{"formula": "AuCs2", "sg": "Cmcm, No. 63", "xc": "r²SCAN, for the best-conducting or the mean polarisation", "remark": "above a zero of ε1 at 1.26 eV that is too damped to count", "energy of the first plasmon for the polarisation of highest conductivity or averaged over polarisations [eV]": 4.38}
{"formula": "Li2BaBi2", "sg": "P4/nmm", "xc": "r²SCAN+rVV10, for the best-conducting or the mean polarisation", "energy of the first plasmon for the polarisation of highest conductivity or averaged over polarisations [eV]": 2.00}
{"formula": "Nb2AlB3", "sg": "P6/mmm", "case": "wavelength: 633, thickness: 10", "xc": "r²SCAN, for the best-conducting or the mean polarisation", "energy of the first plasmon for the polarisation of highest conductivity or averaged over polarisations [eV]": 22.33}
{"formula": "SrI2F", "sg": "P4/nmm", "xc": "r²SCAN, for the best-conducting or the mean polarisation", "energy of the first plasmon for the polarisation of highest conductivity or averaged over polarisations [eV]": 2.84}
{"formula": "CaPtSr", "sg": "Pnma, No. 62", "xc": "r²SCAN, for the best-conducting or the mean polarisation", "energy of the first plasmon for the polarisation of highest conductivity or averaged over polarisations [eV]": 8.65}
{"formula": "BaH8Mg2Ni", "sg": "P-3m1, No. 164", "case": "wavelength: 633, thickness: 10", "xc": "PBEsol, for the best-conducting or the mean polarisation", "energy of the first plasmon for the polarisation of highest conductivity or averaged over polarisations [eV]": 1.82}
{"formula": "ZrNbSi", "sg": "Pnma", "xc": "r²SCAN, for the best-conducting or the mean polarisation", "energy of the first plasmon for the polarisation of highest conductivity or averaged over polarisations [eV]": 18.59}
{"formula": "GeLiMgPd", "sg": "F-43m, No. 216", "xc": "r²SCAN, for the best-conducting or the mean polarisation", "energy of the first plasmon for the polarisation of highest conductivity or averaged over polarisations [eV]": 2.05}
{"formula": "C2Cl2Hf4In3", "sg": "P-3m1, No. 164", "case": "wavelength: 633, thickness: 10", "xc": "r²SCAN+rVV10, for the best-conducting or the mean polarisation", "energy of the first plasmon for the polarisation of highest conductivity or averaged over polarisations [eV]": 11.96}
{"formula": "AcBiTe", "sg": "P4/nmm, No. 129", "xc": "r²SCAN, for the best-conducting or the mean polarisation", "energy of the first plasmon for the polarisation of highest conductivity or averaged over polarisations [eV]": 2.05}
{"formula": "CaCdPb", "sg": "P-62m, No. 189", "xc": "r²SCAN, for the best-conducting or the mean polarisation", "remark": "above a zero of ε1 at 0.34 eV that is too damped to count", "energy of the first plasmon for the polarisation of highest conductivity or averaged over polarisations [eV]": 10.63}
{"formula": "In2SeTe", "sg": "R-3m, No. 166", "xc": "r²SCAN, for the best-conducting or the mean polarisation", "energy of the first plasmon for the polarisation of highest conductivity or averaged over polarisations [eV]": 1.69}
{"formula": "LuSe3", "sg": "P4/nmm", "xc": "r²SCAN+rVV10, for the best-conducting or the mean polarisation", "energy of the first plasmon for the polarisation of highest conductivity or averaged over polarisations [eV]": 19.13}
{"formula": "Y2PtAu", "sg": "Fm-3m", "case": "wavelength: 633, thickness: 10", "xc": "PBEsol, for the best-conducting or the mean polarisation", "energy of the first plasmon for the polarisation of highest conductivity or averaged over polarisations [eV]": 10.72}
{"formula": "B2Lu3N3", "sg": "Cmmm, No. 65", "xc": "r²SCAN, for the best-conducting or the mean polarisation", "energy of the first plasmon for the polarisation of highest conductivity or averaged over polarisations [eV]": 1.68}
{"formula": "PdGaAl", "sg": "Pnma", "case": "wavelength: 633, thickness: 10", "xc": "PBEsol, for the best-conducting or the mean polarisation", "energy of the first plasmon for the polarisation of highest conductivity or averaged over polarisations [eV]": 15.85}
{"formula": "BaRhH2", "sg": "P4/mmm", "case": "wavelength: 633, thickness: 10", "xc": "r²SCAN+rVV10, for the best-conducting or the mean polarisation", "energy of the first plasmon for the polarisation of highest conductivity or averaged over polarisations [eV]": 10.94, "photon energy at which the imaginary part of the interband dielectric function reaches 1 (highest-conductivity polarization or polarization average) [eV]": 0.68}
{"formula": "Ga3Al5", "sg": "Cmmm", "xc": "r²SCAN, for the best-conducting or the mean polarisation", "energy of the first plasmon for the polarisation of highest conductivity or averaged over polarisations [eV]": 15.19}
{"formula": "CsP2Pd2", "sg": "I4/mmm, No. 139", "case": "wavelength: 633, thickness: 10", "xc": "PBEsol, for the best-conducting or the mean polarisation", "energy of the first plasmon for the polarisation of highest conductivity or averaged over polarisations [eV]": 1.76}
{"formula": "LuNiP", "sg": "I41md", "xc": "r²SCAN, for the best-conducting or the mean polarisation", "energy of the first plasmon for the polarisation of highest conductivity or averaged over polarisations [eV]": 17.71}
{"formula": "CaCuGa", "sg": "Pnma, No. 62", "xc": "r²SCAN, for the best-conducting or the mean polarisation", "energy of the first plasmon for the polarisation of highest conductivity or averaged over polarisations [eV]": 12.65}
{"formula": "In2MgTe3", "sg": "I4/mmm, No. 139", "case": "wavelength: 700, thickness: 10", "xc": "r²SCAN+rVV10, for the best-conducting or the mean polarisation", "energy of the first plasmon for the polarisation of highest conductivity or averaged over polarisations [eV]": 1.59}
{"formula": "Ca3Ga2Si4", "sg": "P-62m", "xc": "r²SCAN, for the best-conducting or the mean polarisation", "remark": "above a zero of ε1 at 1.88 eV that is too damped to count", "energy of the first plasmon for the polarisation of highest conductivity or averaged over polarisations [eV]": 14.09}
{"formula": "C16Cs4Mg", "sg": "P-3m1, No. 164", "xc": "r²SCAN, for the best-conducting or the mean polarisation", "energy of the first plasmon for the polarisation of highest conductivity or averaged over polarisations [eV]": 2.60}